We ran PET-OMAD-S (machine-learned potential) on a neutral Mo-on-W antisite defect in W2MoC3 (P-6m2, no. 187) (relative to the pure elements, supercell of 24 atoms) and found that its E_form is 0.00 eV.
We ran PBEsol on a neutral vacant In site in In2Cu (Fm-3m, no. 225) (Cu-rich case, periodic cell with 24 atoms) (remark: doubtful) and found that its E_form is 1.34 eV.
We ran LAK on neutral interstitial I in LiPbOI (C2/m, no. 12) (relative to the pure elements, supercell of 24 atoms) (remark: doubtful: it includes the strain energy of another functional's geometry) and found that its E_form is 1.16 eV.
We ran LAK on a neutral W vacancy in WPt (P4/mmm) (32-atom cell, W-rich) (remark: doubtful: it includes the strain energy of another functional's geometry) and found that its E_form is 0.77 eV.
When a neutral In vacancy (site 1 of 2) in In2O3 (Pbca) (40-atom cell, O-rich) is calculated with r2SCAN, the E_form is 4.91 eV.
When a neutral vacant Ta site (site 4 of 4) in Ta4C3 (R3m, no. 160) (C-rich case, periodic cell with 28 atoms) is calculated with WC (remark: doubtful: it includes the strain energy of another functional's geometry), the E_form is 4.41 eV.
We ran PBEsol on a neutral vacant S site (site 5 of 5) in a sheet of W3S5Se (relative to the pure elements, supercell of 27 atoms) and found that its E_form is 3.20 eV.
When a neutral As-on-P antisite defect (next to 3 Al and 1 Ga) in GaAl3P2As2 (Pm, no. 6) (relative to the pure elements, supercell of 32 atoms) is calculated with PBE+D3 (remark: doubtful: it includes the strain energy of another functional's geometry), the E_form is 0.26 eV.